At the r2SCAN level, C (Fd-3m) (-1% biaxial strain in the (001) plane) shows an electron effective mass m* of 0.38 m_0. In experiments on unstrained C (diamond, Fd-3m), the electron mass is 0.386 m_e (single crystal, conductivity, time-resolved cyclotron resonance). At the PBEsol level, ordered Ga0.5Al0.5N (P3m1, #156) (+3% (0001) biaxial strain) shows an electron effective mass m* of 0.22 m_0. According to r2SCAN, ordered Cs0.5Li1.5S (P-3m1, #164) (-2% (0001) biaxial strain) has an electron effective mass m* of 0.44 m_0. At the r2SCAN level, Ga2SeS (P63mc) (+1.5% biaxial strain in the (0001) plane) shows an electron effective mass m* of 0.17 m_0. At the LDA level, Al7PAs6 (Imm2, #44) (remark: doubtful) shows an electron effective mass m* of 0.32 m_0. At the GFN1-xTB (tight binding) level, a 2D slab of ordered W0.25Mo0.75S0.25Se1.75 (in-plane εxx = εyy = -1%) shows an electron effective mass m* of 0.63 m_0. According to PBE, ordered Sc0.5In0.5N (Pmmn, #59) has an electron effective mass m* of 0.27 m_0. According to PBEsol, the zirconium tungsten oxide ZrWO5 (Pm, #6) (remark: doubtful) has an electron effective mass m* of 0.64 m_0. At the PBE level, HfSiO4 (Pmc21, #26) shows an electron effective mass m* of 0.58 m_0. At the PBE level, ordered Mg0.6Cd0.4O (I4/mmm, #139) (+1.2% (100) biaxial strain) shows an electron effective mass m* of 0.23 m_0. According to PBE, H2YGaO4 (Pm, #6) (-3% (001) biaxial strain) has an electron effective mass m* of 0.40 m_0. At the PBEsol+D3 level, B2NP (P-4m2) (remark: doubtful: the gap is so narrow that the bands may be inverted) shows an electron effective mass m* of 0.21 m_0. According to PBEsol, ordered Ga0.5Al0.5P0.5Sb0.5 (Pmm2, #25) (remark: doubtful: the gap is so narrow that the bands may be inverted) has an electron effective mass m* of 0.15 m_0. According to PBE, ordered Ba0.5Ca0.5HfO3 (Pmm2, #25) has an electron effective mass m* of 0.65 m_0. According to rev-vdW-DF2, ordered SnS0.125Se0.625Te0.25 (Pm, #6) (remark: doubtful) has an electron effective mass m* of 0.21 m_0. At the r2SCAN level, the lead zirconium titanium oxide Pb3ZrTi2O9 (Pmm2, #25) (+2% (001) biaxial strain) (remark: doubtful) shows an electron effective mass m* of 1.23 m_0.